Formula, Case, Theory, Remark, Bader charge of the reacting O atom at the transition state [e], Bader charge of the reacting H atom at the transition state [e], Bader charge of the reacting Zr atom at the transition state [e], Bader charge of the reacting Cl atom at the transition state [e]
α-cristobalite SiO2(101) with 4.9 single silanols per nm², "reaction Sn-O-H* + ZrCl4 → Sn-O-ZrCl3* + HCl (next cycle's ligand exchange; following O-H* + SnCl4 → O-SnCl3* + HCl and then O-SnCl3* + H2O → O-SnCl2(OH)* + HCl and then O-SnCl2(OH)* + H2O → O-SnCl(OH)2* + HCl and then O-SnCl(OH)2* + H2O → O-Sn(OH)3* + HCl; the grafted Sn is bonded to one O and one OH of the surface), 1.63 nm² cell", r2SCAN+rVV10, the starting surface has a lower form; charges from the smooth valence density, -1.24, 0.41, 2.49, -0.39